Calculations on Na2Ag2TiSe4 (C222) with r²SCAN yield a hole mass (harmonic mean over directions) of 0.666 m_e.
With r2SCAN+rVV10, we obtain for Sn2TiS5Se (Cm) (remark: doubtful) a hole mass (harmonic mean over directions) of 0.514 m_e.
Calculations on Ag2ZrCl6 (R-3) with MGGAC (remark: doubtful) yield a hole mass (harmonic mean over directions) of 2.648 m_e.
Calculations on ordered Sc0.25Ga0.25Al0.5N (P4mm) with MS0 yield a hole mass (harmonic mean over directions) of 0.367 m_e.
Calculations on K3AuSeS (R3c) with r2SCAN+D3(BJ)-ATM yield a hole mass (harmonic mean over directions) of 2.814 m_e.
Calculations on CsLiTe (P4/nmm) with PBEsol+D3(BJ) yield a hole mass (harmonic mean over directions) of 0.639 m_e.
With PBEsol, we obtain for Ag2YInI6 (R3) a hole mass (harmonic mean over directions) of 1.061 m_e, a shear modulus (Hill average) of 5.97 GPa, a Young's modulus (Hill average) of 16.59 GPa, an elastic constant C11 of 32.71 GPa, an elastic constant C12 of 21.77 GPa and an elastic constant C13 of 20.75 GPa.
Calculations on Li2SiSe2S (Cc) with r²SCAN (remark: doubtful) yield a hole mass (harmonic mean over directions) of 2.082 m_e.
Calculations on NaBa2TlI6 (R3) with r²SCAN (remark: doubtful) yield a hole mass (harmonic mean over directions) of 5.212 m_e.
With LAK, we obtain for ordered Hf0.5Zr0.5RhAs (R3m) a hole mass (harmonic mean over directions) of 0.289 m_e.
With r2SCAN+D3(BJ)-ATM, we obtain for LiSbF6 (Fm-3m) (remark: doubtful) a hole mass (harmonic mean over directions) of 3.040 m_e.
With r²SCAN, we obtain for K3AgC4N4 (R3c) (remark: doubtful) a hole mass (harmonic mean over directions) of 8.493 m_e.
Calculations on Rb3Bi3Te2SSe3 (Cm) with optB88-vdW (remark: doubtful) yield a hole mass (harmonic mean over directions) of 0.773 m_e.
Calculations on Ga4Al2PSb5 (P3m1) with r²SCAN (remark: doubtful: the gap is so narrow that the bands may be inverted) yield a hole mass (harmonic mean over directions) of 0.143 m_e.
With BLYP, we obtain for Na2SrGeCl6 (R3) (remark: doubtful) a hole mass (harmonic mean over directions) of 4.162 m_e.
With r²SCAN, we obtain for YSc3In2N6 (P3m1) a hole mass (harmonic mean over directions) of 0.429 m_e.